Calculated properties

Compound & Space group & System & Functional & Remark & Result \\
\hline
β-N₄Si₃ & - & Bi-for-Si substitution (BiSi), 1×10²⁰ cm⁻³ defects in the -1 charge state, Bi displaced on relaxation into an interstitial–vacancy-like pair, without phonon–carrier scattering & r2SCAN + T-matrix and Boltzmann transport & this method missed its lab check on dopants that give free carriers; the defect's scattering is probably a little low; this method makes the pure crystal's conductivity far too high & average phonon-defect scattering rate at 2 THz 35 ns⁻¹; average phonon-defect scattering rate at 3 THz 110 ns⁻¹; average phonon-defect scattering rate at 4 THz 200 ns⁻¹; average phonon-defect scattering rate at 6 THz 140 ns⁻¹; average phonon-defect scattering rate at 8 THz 200 ns⁻¹; average phonon-defect scattering rate at 12 THz 170 ns⁻¹ \\
bixbyite In₂O₃ & Ia3̄, #206 & Co-for-In substitution (CoIn), S₆-symmetry In site, charge +1, N↑ − N↓ = 1, free carriers not scattering phonons, 1e20 cm⁻³ defects & PBEsol (partly with r2SCAN force constants) + T-matrix and Boltzmann transport & the same calculation in r2SCAN missed its lab check on dopants that give free carriers; the defect's scattering is probably a little low; leaves out scattering by the defect's spin or reorientation; the change in the bonds probably reaches beyond the atoms calculated; sensitive to a small gap between the defect's levels & average phonon-defect scattering rate at 0.5 THz 0.011 ns⁻¹; average phonon-defect scattering rate at 1 THz 0.17 ns⁻¹; average phonon-defect scattering rate at 1.5 THz 0.91 ns⁻¹; average phonon-defect scattering rate at 2 THz 3.4 ns⁻¹; average phonon-defect scattering rate at 3 THz 33 ns⁻¹; average phonon-defect scattering rate at 4 THz 62 ns⁻¹ \\
GaN & - & Au-for-Ga substitution (AuGa), charge state -2, free-carrier scattering neglected, defect concentration 1 × 10²⁰ cm⁻³ & PBEsol (partly with r2SCAN force constants) + T-matrix and Boltzmann transport & the same calculation in r2SCAN missed its lab check on dopants that give free carriers; the defect's scattering is probably a little low; from a small supercell, whose images affect the defect strongly; rough, as an atom is too loosely held to be harmonic & average phonon-defect scattering rate at 1 THz 11 ns⁻¹; average phonon-defect scattering rate at 1.5 THz 130 ns⁻¹; average phonon-defect scattering rate at 2 THz 130 ns⁻¹; average phonon-defect scattering rate at 3 THz 27 ns⁻¹; average phonon-defect scattering rate at 4 THz 98 ns⁻¹; average phonon-defect scattering rate at 6 THz 84 ns⁻¹ \\
ZnInGaO4 & R3m & S on O's site, ordered model, (1 Ga + 3 Zn)-coordinated O site, neutral, 1e20 defects/cm³ & HSE06 (partly with r2SCAN force constants) + T-matrix and Boltzmann transport & the same calculation in r2SCAN missed its lab check; the real, disordered material conducts heat much less well & average phonon-defect scattering rate at 0.5 THz 0.0042 ns⁻¹; average phonon-defect scattering rate at 1.5 THz 0.85 ns⁻¹ \\
β-Ga2O3 & C2/m & Bi on Ga's site, octahedral Ga site, neutral, 1e20 defects/cm³ & HSE06 (partly with r2SCAN force constants) + T-matrix and Boltzmann transport & the same calculation in r2SCAN missed its lab check; the longest shear waves are probably too slow & average phonon-defect scattering rate at 1 THz 2.3 ns⁻¹ \\
AlN & - & Pd-for-Al substitution (PdAl), charge state -3, free-carrier scattering neglected, defect concentration 1 × 10²⁰ cm⁻³ & r2SCAN + T-matrix and Boltzmann transport & this method missed its lab check on dopants that give free carriers; the defect's scattering is probably a little low & average phonon-defect scattering rate at 2 THz 220 ns⁻¹; average phonon-defect scattering rate at 3 THz 65 ns⁻¹; average phonon-defect scattering rate at 4 THz 86 ns⁻¹; average phonon-defect scattering rate at 6 THz 160 ns⁻¹; average phonon-defect scattering rate at 8 THz 200 ns⁻¹; average phonon-defect scattering rate at 12 THz 190 ns⁻¹ \\
zinc-blende GeSi & - & Cd-for-Si substitution (CdSi), ordered approximant, net defect charge -2 e, 1×10²⁶ defects/m³, e-ph scattering omitted & HSE06 (partly with r2SCAN force constants) + T-matrix and Boltzmann transport & the same calculation in r2SCAN missed its lab check on dopants that give free carriers; the real, disordered material conducts heat much less well & average phonon-defect scattering rate at 0.5 THz 0.032 ns⁻¹; average phonon-defect scattering rate at 1 THz 0.78 ns⁻¹; average phonon-defect scattering rate at 1.5 THz 18 ns⁻¹; average phonon-defect scattering rate at 2 THz 170 ns⁻¹; average phonon-defect scattering rate at 3 THz 110 ns⁻¹; average phonon-defect scattering rate at 4 THz 78 ns⁻¹ \\
zinc-blende AlP & F-43m & Fe on Al's site, neutral, 5 unpaired electrons, 1e20 defects/cm³ & PBEsol (partly with r2SCAN force constants) + T-matrix and Boltzmann transport & the same calculation in r2SCAN missed its lab check; leaves out scattering by the defect's spin or reorientation & average phonon-defect scattering rate at 1 THz 0.12 ns⁻¹; average phonon-defect scattering rate at 1.5 THz 0.77 ns⁻¹; average phonon-defect scattering rate at 2 THz 3.3 ns⁻¹; average phonon-defect scattering rate at 3 THz 64 ns⁻¹; average phonon-defect scattering rate at 4 THz 63 ns⁻¹; average phonon-defect scattering rate at 6 THz 52 ns⁻¹ \\
AlSb & F-43m & Cl on Sb's site, neutral, Cl relaxed off the site, like an interstitial beside a vacancy, 1e20 defects/cm³ & PBEsol (partly with r2SCAN force constants) + T-matrix and Boltzmann transport & the same calculation in r2SCAN missed its lab check; rough, as a distortion around the defect is nearly unstable & average phonon-defect scattering rate at 0.5 THz 0.49 ns⁻¹; average phonon-defect scattering rate at 1 THz 13 ns⁻¹; average phonon-defect scattering rate at 1.5 THz 73 ns⁻¹; average phonon-defect scattering rate at 2 THz 95 ns⁻¹; average phonon-defect scattering rate at 3 THz 120 ns⁻¹ \\